Simulation summary

r2SCAN+rVV10//rev-vdW-DF2 predicts that the reaction Ir(Cp)* → Ir* + (Cp)* on Ir(111) precovered with 3.9 N per nm² (1.03 nm² cell) (remark: this method puts whole depositions too far uphill) has a reaction energy (each species adsorbed separately) of 1.35 eV.
rev-vdW-DF2 gives a single Re adatom on bare rutile TiO2(110) (unreacted with the surface) (remark: the same calculation in r2SCAN+rVV10 missed its lab check; rests on an intact structure that is metastable against reacting with the surface; depends on the slab's thickness) a binding energy against the free atom (positive if bound) of 3.21 eV.